Simulation summary

the bcc Mo(110) / 7.5 C atoms per nm² / CsCl-type NiAl(110) junction, listed from the bottom up, matched at 9:6 surface cells, strained by up to 2.5%, each crystal's close-packed rows turned from the last one's by 16° | r²SCAN (remark: an idealized interface) | average Bader charge per C atom in the interlayer: -1.53 e | shortest C-Al contact: 2.33 Å | shortest C-Ni contact: 1.99 Å | shortest C-Mo contact: 2.02 Å
hcp Ru(0001) / 7.1 C atoms per nm² / fcc Rh(111) junction, bottom layer first, strain at most 0.3%, close-packed rows parallel | r²SCAN (remark: an idealized interface; a lower structure may exist) | average Bader charge per C atom in the interlayer: -0.70 e | shortest C-Ru contact: 1.96 Å | shortest C-Rh contact: 1.96 Å
two MnP-type NiSi(010) electrodes joined by 7 C atoms per nm², bottom layer named first, in-plane close-packed directions parallel | r²SCAN (remark: an idealized interface; a lower structure may exist) | average Bader charge per C atom in the interlayer: -2.48 e | shortest C-Si contact: 1.83 Å | shortest C-Ni contact: 1.95 Å
bcc Mo(110)–fcc Cu(111) heterointerface (interfacial C, Γ = 7.8 atoms/nm²), lower crystal first, 11:14 ratio of surface cells, max. strain 1.7%, 4° between close-packed directions of adjacent crystals | r²SCAN (remark: an idealized interface; a lower structure may exist) | average Bader charge per C atom in the interlayer: -1.47 e | shortest C-Cu contact: 2.07 Å | shortest C-Mo contact: 1.99 Å